Computed values

Calculations on an O atom (bonded to 2 In and 2 Zn; 2.72 Å from the defect) at an O vacancy holding one H (charge +1; as H on metal; the missing O was bonded to 1 In and 2 Zn; nearest metals Zn at 1.8 Å, In at 2.2 Å, Zn at 2.3 Å, In at 2.8 Å and Ga at 3.1 Å) in amorphous InGaZnO4 (cooled at 270 K/ps) with HSE06 on r2SCAN geometries (remark: such values missed their lab check; a learned potential made the glass; includes a lasting rearrangement of the glass; the sign means little, as η is near 1) yield a quadrupole coupling C_Q of ¹⁷O of -2.34 MHz.
Calculations on an O atom (bonded to 4 In; 3.17 Å from the defect) at an O vacancy holding one H (charge +1; as H on metal; the missing O was bonded to 3 In; nearest metals In at 2.0 Å, In at 2.2 Å, In at 2.5 Å, In at 3.2 Å and In at 3.7 Å) in In2O3 in the amorphous phase with r2SCAN (remark: such values missed their lab check; a learned potential made the glass) yield a quadrupole coupling C_Q of ¹⁷O of -3.46 MHz and a field-gradient asymmetry η of 0.61.